Calculations on an In atom (neighbours O at 2.05, 2.08, 2.13, 2.15 and 2.20 Å; nearest metal Zn at 2.98 Å; 3.14 Å from the defect) at an O vacancy holding one H (charge 0; as H on metal; the missing O was bonded to 1 In, 1 Ga and 2 Zn; nearest metals Zn at 2.0 Å, Zn at 2.0 Å, Ga at 2.5 Å, In at 2.6 Å and Ga at 3.3 Å) in InGaZnO₄ in the amorphous phase with LAK on r2SCAN geometries (remark: not checked against measurements; a learned potential made the glass; the isotropic part lacks core polarization; this form is never the stable one in HSE06) yield an isotropic hyperfine constant A_iso of ¹¹⁵In of 41.7 MHz, a principal hyperfine parameter A_ii of ¹¹⁵In (smallest in magnitude) of 37.9 MHz, a principal value of A(¹¹⁵In) with the second-largest magnitude of 38.4 MHz and a strongest principal hyperfine coupling to the indium-115 nucleus of 48.7 MHz.